DFT results

With HSEsol, we obtain for a (111)-oriented surface of cubic Sc2Rh6B (Fm-3m) (thickness t = 9.1 Å) a work function of 4.47 eV.
With HSE03, we obtain for the (100) surface of V7W2Mo2 (C2/m) (16.2 Å film) a calculated band gap of 0.00 eV.
Calculations on a (11-20)-oriented surface of rhombohedral Sc2BiS (R-3m) (thickness t = 7.6 Å) with HISS yield a work function of 3.80 eV.
Calculations on Sn substituting for Ta in 2H-TaS2 (1 in every 8 substituted) with rev-vdW-DF2 (remark: doubtful: the cells may differ in a second way, such as a distortion that only some of them made, so their differences needn't come from the stated change) yield a density of states within about 0.4 eV of the Fermi level of 0.523 states/eV per atom.
Calculations on Ag substituting for Cu (site 2 of 3) in MnPd4Cu3 (P4/mmm) (1 in 12) with PBEsol (remark: not the ground state) yield a density of states within about 0.4 eV of the Fermi level of 0.488 states/eV per atom, a spin polarisation near the Fermi level of 11.42 %, a net spin moment of the cell of 18.28 μB and a largest spin moment on one atom of 3.920 μB.
With HSE06, we obtain for a (110)-oriented surface of monoclinic PtPdTe4 (C2/m) (thickness t = 4.0 Å) a density of states within about 0.2 eV of the Fermi level of 0.532 states/eV per atom.
With BLYP, we obtain for the (11-20) surface of KNCO (R3m) (10.4 Å film) a surface energy of 0.19 J/m².
With PBEsol, we obtain for Ti substituting for Hf in orthorhombic CuInHfO4 (Pmc21) (1 in every 4 substituted) a density of states within about 0.4 eV of the Fermi level of 0.188 states/eV per atom, a spin polarisation near the Fermi level of -8.87 %, a net spin moment of the cell of 0.293 μB and a largest spin moment on one atom of 0.108 μB.